Simulation summary

Q: What does r2SCAN give for a Zn atom (neighbours O at 1.88, 1.94 and 1.97 Å; nearest metal Zn at 2.95 Å; 2.09 Å from the defect) at an O vacancy (charge +1; the missing O was bonded to 1 In, 1 Ga and 1 Zn; nearest metals In at 1.9 Å, Zn at 2.1 Å, Ga at 2.3 Å, In at 3.0 Å and In at 3.4 Å) in glassy InGaZnO$_4$ (remark: not checked against measurements; a learned potential made the glass; it may ionize in a larger cell; the isotropic part lacks core polarization; this form is never the stable one in HSE06)?
A: The ⁶⁷Zn isotropic hyperfine parameter A$_{iso}$ is 101 MHz, the principal ⁶⁷Zn hyperfine coupling constant of smallest magnitude is 94.0 MHz, the ⁶⁷Zn hyperfine coupling A$_{yy}$ (intermediate-magnitude principal value) is 98.0 MHz and the ⁶⁷Zn hyperfine principal value (largest in magnitude) is 110 MHz.

Task: estimate the HSE06 on r2SCAN geometries result for a Zn atom (neighbours O at 1.93, 1.98, 2.02 and 2.07 Å; nearest metal Zn at 2.77 Å; 5.26 Å from the defect) at an O vacancy (charge +1; the missing O was bonded to 4 Zn; nearest metals Zn at 1.7 Å, Zn at 1.9 Å, Zn at 2.1 Å, Zn at 2.5 Å and Zn at 3.4 Å) in amorphous gallium zinc oxide with an atomic Ga:Zn ratio of 1:5 (remark: not checked against measurements; a learned potential made the glass; the isotropic part lacks core polarization; this form is never the stable one in HSE06).
Answer: ⁶⁷Zn isotropic hyperfine parameter A$_{iso}$ 5.3 MHz, principal ⁶⁷Zn hyperfine coupling constant of smallest magnitude 4.8 MHz, ⁶⁷Zn hyperfine coupling A$_{yy}$ (intermediate-magnitude principal value) 4.9 MHz and ⁶⁷Zn hyperfine principal value (largest in magnitude) 6.1 MHz

Q: What does HSE06 on r2SCAN geometries give for a Zn atom (neighbours O at 1.96, 1.98, 1.99 and 2.20 Å; nearest metal Zn at 2.87 Å; 1.9 Å from the defect) at an O vacancy (charge +1; the missing O was bonded to 1 Ga and 2 Zn; nearest metals Ga at 1.7 Å, Zn at 1.9 Å, Zn at 2.3 Å, Ga at 3.0 Å and Ga at 3.5 Å) in amorphous gallium zinc oxide with an atomic Ga:Zn ratio of 1:2 (remark: not checked against measurements; a learned potential made the glass; the isotropic part lacks core polarization; this form is never the stable one in HSE06)?
A: The ⁶⁷Zn isotropic hyperfine parameter A$_{iso}$ is 94.0 MHz, the principal ⁶⁷Zn hyperfine coupling constant of smallest magnitude is 87.0 MHz, the ⁶⁷Zn hyperfine coupling A$_{yy}$ (intermediate-magnitude principal value) is 90.0 MHz and the ⁶⁷Zn hyperfine principal value (largest in magnitude) is 106 MHz.

Task: estimate the r2SCAN result for a Zn atom (neighbours O at 1.94, 1.94 and 1.95 Å; H at 1.72 Å; nearest metal Zn at 3.00 Å; 1.72 Å from the defect) at interstitial H (charge 0; as H on metal; nearest metals Zn at 1.7 Å, Zn at 1.8 Å, Ga at 3.1 Å, Ga at 3.2 Å and Zn at 3.7 Å) in amorphous In-Ga-Zn oxide (In:Ga:Zn = 1:1:4) (remark: a learned potential made the glass; the structure isn't a minimum in HSE06; the isotropic part lacks core polarization; this form is never the stable one in HSE06).
Answer: ⁶⁷Zn isotropic hyperfine parameter A$_{iso}$ 7.5 MHz, principal ⁶⁷Zn hyperfine coupling constant of smallest magnitude 1.1 MHz, ⁶⁷Zn hyperfine coupling A$_{yy}$ (intermediate-magnitude principal value) -6.0 MHz and ⁶⁷Zn hyperfine principal value (largest in magnitude) 27.3 MHz